DFT results

HfVN2 (P6_3/mmc, no. 194) by DFT-r2SCAN → bulk modulus 217 GPa
Ru2WSi (P4/mmm) by DFT-r2SCAN → bulk modulus 312 GPa
BaNi5Ge3 (Cmcm) by DFT-r2SCAN → bulk modulus 122 GPa
LiNdS2 (I41/amd) by r²SCAN+rVV10 → bulk modulus 54 GPa
SrEr2Se4 (P2/m, no. 10) by r²SCAN+rVV10 → bulk modulus 47 GPa
Ti2InN MAX phase by DFT (LDA) → bulk modulus 158 GPa
Ga35VN36 (P3m1, no. 156) by DFT-r2SCAN → bulk modulus 196 GPa
tetragonal NaGdW2O8 (I-4, no. 82) by r²SCAN+U+rVV10 → bulk modulus 88 GPa
GaTi3N4 (Pm-3m, no. 221) by r²SCAN+rVV10 → bulk modulus 273 GPa
NbV2C2 (R-3m) by DFT-r2SCAN → bulk modulus 243 GPa
SrRhSb (Pnma, no. 62) by DFT-r2SCAN → bulk modulus 72 GPa
Hg7Cd24AuTe32 (P-43m, no. 215) by r²SCAN+rVV10 → bulk modulus 43 GPa
Hf6CO2 (P-31m, no. 162) by DFT-r2SCAN → bulk modulus 179 GPa
AcMnO3 (Pm-3m, no. 221) by DFT-r2SCAN → bulk modulus 187 GPa
double perovskite Ca2NiWO6 by DFT-r2SCAN → bulk modulus 161 GPa
α-HgS by r²SCAN+rVV10 → bulk modulus 25 GPa [experimental value: bulk modulus = 19.4 GPa (α (cinnabar), 298 K)]